Computed values

| Formula | Space group | Case | Theory | Remark | Isotropic hyperfine coupling constant of ¹⁷⁷Hf [MHz] | Axial part (A∥ − A_iso)/2 of the ¹⁷⁷Hf hyperfine tensor [MHz] |
|---|---|---|---|---|---|---|
| monoclinic HfO2 | P21/c | Sr on Hf's site next to Ta on Hf's site, charge 0, spin 1/2, about C1 symmetry, nucleus: Hf with 7 O at 1.97 to 2.41 Å, 2.09 Å from the atom with the most spin | r2SCAN on HSE06 geometries | the isotropic part lacks core polarization | -20.8 | -0.99 |